Calculated properties

r2SCAN-L run on Ba3Fe2PbO9 (space group P-3m1) finished: magnetization M = 0.53 μB/atom
OFR2 run on Sr2TcO4 (space group I4/mmm) finished: reflectance R at λ = 589 nm = 2.450 %, RI at 589 nm = 1.361, extinction coefficient k at 589 nm = 0.079, RI at 193 nm = 2.469, extinction coefficient k at 193 nm = 0.940
GW (G0W0@PBE) run on Ca2AsI (space group P3m1, No. 156), [0001], [1-100] shear strain component = +2.25% finished: calculated minimum direct band gap = 2.963 eV
MACE-MPA-0+D3(BJ) (machine-learned potential) run on LiAsO2 (space group P4/nmm) (remark: without LO-TO splitting) finished: highest phonon wavenumber at q = 0 (without LO–TO splitting) = 840 cm⁻¹